We ran PBE on Ba2NbSnO6 (space group P4/mmm) and found that its density is 6.255 g/cm³, its mean distance to the nearest neighbour is 2.221 Å, its lattice constant a is 6.069 Å, its lattice constant c is 4.196 Å and its mean distance from the Nb site to its 6 nearest neighbours is 2.020 Å.
We ran SevenNet-0 (machine-learned potential) on BaAg2Se2 (space group I4/mmm) (+1% biaxial strain in the (001) plane) and found that its volume is 26 Å³ per atom.
When Sb2Te3 (space group R-3m) (biaxially strained by -1.5% in the (0001) plane) is calculated with r2SCAN+rVV10, the energy relative to the unstrained cell is 3.699 meV/atom and the mean in-plane stress, positive in tension is -1.196 GPa.
We ran PBEsol on ScInAl2O6 (scandium indium aluminum oxide) (space group P-3m1) (under uniaxial strain of +2% in the [11-20] direction) and found that its energy relative to the unstrained cell is 2.661 meV/atom and its uniaxial stress, positive in tension is 4.103 GPa.
When a two-dimensional (2D) nanosheet of GeSb2S4 is calculated with rev-vdW-DF2, the lattice constant a is 3.841 Å, the mean distance to the nearest neighbour is 2.656 Å, the height between the outermost atoms is 10.06 Å, the shortest distance from Ge to its first shell of neighbours is 2.510 Å and the longest distance from Ge to its first shell of neighbours is 2.510 Å.
We ran rigid-ion Morse (force field) on Zn2SnGeO6 (space group R3) (+1.5% biaxial strain in the (0001) plane) and found that its volume is 10 Å³ per atom.
We ran LDA on KAgBr2 (space group P-3m1) (remark: doubtful: it includes the strain energy of another functional's geometry) and found that its formation energy is -1.2 eV per atom.
When KNaZn2F6 (potassium sodium zinc fluoride) (space group Fm-3m) (pressure: 12 GPa) is calculated with PET-OMAD-S (machine-learned potential) (remark: without LO-TO splitting), the highest zone-center phonon frequency is 652 cm⁻¹.
When AlNbC2 (aluminum niobium carbide) (space group P-6) is calculated with PBEsol, the density of states within about 0.4 eV of the Fermi level is 0.453 states/eV per atom.
When HfZrN2 (space group P4/mmm) (on the lattice of HfTiN2) is calculated with PBEsol (remark: without LO-TO splitting), the highest zone-center phonon frequency is 634 cm⁻¹.
When wurtzite AlP (space group P6_3mc) (under uniaxial strain of -1% in the [1-100] direction) is calculated with PET-OMAD-S (machine-learned potential), the energy relative to the unstrained cell is 0.695 meV/atom and the uniaxial stress, positive in tension is -1.109 GPa.
When ScLuO3 (space group P3m1) (+2.4% biaxial strain in the (0001) plane) is calculated with LDA, the volume is 12 Å³ per atom.
We ran PET-OMAD-S (machine-learned potential) on Sc6AlInN8 (scandium aluminum indium nitride) (space group P2/m) (under uniaxial strain of +1% in the [010] direction) and found that its volume is 11 Å³ per atom.
When CdZnW2O8 (cadmium zinc tungsten oxide) (space group P2) (under uniaxial strain of +1.2% in the [100] direction) is calculated with PBEsol, the lattice constant a is 4.896 Å, the lattice constant b is 5.814 Å, the lattice constant c is 4.988 Å, the density is 7.879 g/cm³, the mean distance to the nearest neighbour is 1.896 Å and the shortest distance from Zn to its first shell of neighbours is 2.056 Å.
When In2AgCu intermetallic (space group P-6m2) is calculated with PBEsol (remark: without LO-TO splitting), the highest zone-center phonon frequency is 186 cm⁻¹.
We ran PBE on VMoCo2Si2 (space group P-4m2) (at 4.5 GPa) (remark: doubtful) and found that its density of states within about 0.2 eV of the Fermi level is 0.934 states/eV per atom.